Computed values

According to DFT-r2SCAN, H interstitial defect in amorphous InGaZnO4 (charge state -1, hydroxyl group, O–In bonds 2.15 and 2.31 Å, O–Zn bond 2.25 Å, nearest H···O contact 2.1 Å) (remark: a learned potential made the glass; this method's wavenumbers just missed their lab check) has an O-H stretching mode frequency (harmonic) of 3555 1/cm, an interatomic distance of the O–H bond of 0.975 angstrom and a QTAIM charge of H of 0.61 e. According to DFT-r2SCAN, H interstitial in amorphous Ga-Zn-O (Ga:Zn = 2:1) (-1 charge state, OH with O bonded to Ga (1.94 Å) and Zn×2 (2.10/2.12 Å), d(H···O) = 2.19 Å to the next O) (remark: a learned potential made the glass; this method's wavenumbers just missed their lab check) has an O-H stretching mode frequency (harmonic) of 3647 1/cm, an interatomic distance of the O–H bond of 0.971 angstrom and a QTAIM charge of H of 0.59 e. At the DFT-r2SCAN level, interstitial H in amorphous In-Ga-Zn oxide (In:Ga:Zn = 1:3:2) (charge +1, as a hydroxyl whose O is bonded to Zn at 2.03 Å, In at 2.22 Å, Ga at 2.27 Å, with the next O 1.85 Å from H) (remark: a learned potential made the glass; this method's wavenumbers just missed their lab check) shows an O-H stretching mode frequency (harmonic) of 3493 1/cm, an interatomic distance of the O–H bond of 0.975 angstrom and a QTAIM charge of H of 0.58 e. At the DFT-r2SCAN level, interstitial H in amorphous In-Zn oxide (In:Zn = 5:1) (charge +1, as a hydroxyl whose O is bonded to In at 2.20 Å, In at 2.23 Å, In at 2.29 Å, with the next O 1.74 Å from H) (remark: a learned potential made the glass; this method's wavenumbers just missed their lab check) shows an O-H stretching mode frequency (harmonic) of 3132 1/cm, an interatomic distance of the O–H bond of 0.995 angstrom and a QTAIM charge of H of 0.61 e. According to DFT-r2SCAN, H interstitial in amorphous Ga-Zn-O (Ga:Zn = 1:2) (q = +1, hydroxyl with O–Ga = 1.88 Å and O–Zn = 1.98 Å, next O at 1.5 Å from H) (remark: a learned potential made the glass; this method's wavenumbers just missed their lab check) has an O-H stretching mode frequency (harmonic) of 2368 1/cm, an interatomic distance of the O–H bond of 1.037 angstrom and a QTAIM charge of H of 0.63 e. At the DFT-r2SCAN level, H interstitial defect in amorphous Ga2O3 (charge state -1, H forms a hydroxyl on an O with two Ga neighbours (1.82, 2.04 Å), nearest other O 2.0 Å from H) (remark: a learned potential made the glass; this method's wavenumbers just missed their lab check) shows an O-H stretching mode frequency (harmonic) of 3478 1/cm, an interatomic distance of the O–H bond of 0.979 angstrom and a QTAIM charge of H of 0.63 e. At the DFT-r2SCAN level, interstitial H in amorphous In-Ga oxide (In:Ga = 1:1) (charge -1, as a hydroxyl whose O is bonded to In at 2.16 Å, In at 2.19 Å, In at 2.40 Å, with the next O 2.28 Å from H) (remark: a learned potential made the glass; this method's wavenumbers just missed their lab check) shows an O-H stretching mode frequency (harmonic) of 3683 1/cm, an interatomic distance of the O–H bond of 0.970 angstrom and a QTAIM charge of H of 0.57 e. At the DFT-r2SCAN level, H interstitial in amorphous In-Ga-O (In:Ga = 3:1) (charge state -1, H forms a hydroxyl on an O with two In neighbours (2.08, 2.24 Å), nearest other O 1.7 Å from H) (remark: a learned potential made the glass; this method's wavenumbers just missed their lab check) shows an O-H stretching mode frequency (harmonic) of 3209 1/cm, an interatomic distance of the O–H bond of 0.990 angstrom and a QTAIM charge of H of 0.62 e. At the DFT-r2SCAN level, H interstitial in amorphous In-Zn-O (In:Zn = 1:1) (-1 charge state, OH with O bonded to Zn (2.14 Å) and In×2 (2.19/2.23 Å), d(H···O) = 1.48 Å to the next O) (remark: a learned potential made the glass; this method's wavenumbers just missed their lab check) shows an O-H stretching mode frequency (harmonic) of 2530 1/cm, an interatomic distance of the O–H bond of 1.022 angstrom and a QTAIM charge of H of 0.62 e. At the DFT-r2SCAN level, interstitial H in amorphous In-Ga-Zn oxide (In:Ga:Zn = 1:2:1) (charge -1, as a hydroxyl whose O is bonded to Ga at 2.09 Å, In at 2.13 Å, In at 2.48 Å, with the next O 1.92 Å from H) (remark: a learned potential made the glass; this method's wavenumbers just missed their lab check) shows an O-H stretching mode frequency (harmonic) of 3725 1/cm, an interatomic distance of the O–H bond of 0.964 angstrom and a QTAIM charge of H of 0.56 e. According to DFT-r2SCAN, interstitial H in amorphous In-Zn oxide (In:Zn = 1:3) (charge +1, as a hydroxyl whose O is bonded to Zn at 2.02 Å, In at 2.23 Å, In at 2.50 Å, with the next O 1.64 Å from H) (remark: a learned potential made the glass; this method's wavenumbers just missed their lab check) has an O-H stretching mode frequency (harmonic) of 3086 1/cm, an interatomic distance of the O–H bond of 0.993 angstrom and a QTAIM charge of H of 0.59 e. At the DFT-r2SCAN level, interstitial H in a non-crystalline In-Ga-Zn mixed oxide (In:Ga:Zn = 5:1:6 by moles of metal) (q = +1, hydroxyl site: O coordinated by In (2.18 Å), In (2.22 Å), In (2.55 Å), next O 2.31 Å away from H) (remark: a learned potential made the glass; this method's wavenumbers just missed their lab check) shows an O-H stretching mode frequency (harmonic) of 3667 1/cm, an interatomic distance of the O–H bond of 0.971 angstrom and a QTAIM charge of H of 0.58 e.